Compound & Symmetry & System & Theory & Result \\
\hline
ZnGe2P2 & I41/amd & neutral Zn monovacancy (V_Zn) & r²SCAN & M_tot(with vacancy) − M_tot(pristine) 0.00 Bohr magnetons \\
TbZrB4 & P6/mmm & - & r²SCAN+rVV10 & enthalpy of formation -0.88 eV atom⁻¹ \\
Na4Ca2GeSe2 & P-3m1 & - & r²SCAN & bulk modulus 30 GPa \\
NiAs-type magnesium selenide & P63/mmc & - & r²SCAN & total magnetic moment per atom 0.00 Bohr magnetons per atom \\
SrPa2O6 & I4/mmm & - & r²SCAN & D_calc 8.68 g/cm^3; atomization energy per atom 7.33 eV atom⁻¹ \\
YAg2Sn5Te8(1 0 0) surface & I4/mmm & - & the study of adsorption in HSE06 (starting from r²SCAN's structures) & HSE06 adsorption energy of H -0.10 eV; HSE06 adsorption energy of CO -0.16 eV; HSE06 adsorption energy difference E_ads(H) − E_ads(CO) 0.06 eV \\
Sr8InSn7O24 & P-1 & - & r²SCANh & total magnetic moment per atom 0.00 Bohr magnetons per atom \\
Zr3Sn & Pm-3m & (111) surface & r²SCAN & workfunction 4.08 eV \\
Ba2HgTeO6 & C2/m & - & r²SCAN & enthalpy of formation -1.93 eV atom⁻¹ \\
GeSi3 & I-42d & - & the study of doping limits (r²SCAN, against HSE06's band edges) & p-type Fermi level limit above Ev -1.47 eV; CBM energy minus n-type Fermi-level pinning energy -1.03 eV \\
Au2Nb4N3 & R-3m & - & revTPSS & mean atomic volume 12.9 Å³ per atom \\
CoNiAs & Amm2 & - & r²SCAN & enthalpy of formation -0.10 eV atom⁻¹ \\
TiNiCu & I4mm & - & r²SCAN & D_calc 7.46 g/cm^3; decomposition energy (negative if stable) -23 meV/atom; atomization energy per atom 4.72 eV atom⁻¹; DOS at the Fermi level 0.43 per eV per atom \\
In4GaTe5 & Cm & - & HSE06 & calculated direct band gap 1.07 eV; calculated Eg (with SOC) 0.95 eV \\
Zn3TeSe2 & Cc & - & HSE06 & calculated direct band gap 2.27 eV \\
BaAg3ZnTa3O12 & R-3 & (11-20) surface & r²SCAN & surface energy σ 0.89 J/m^2 \\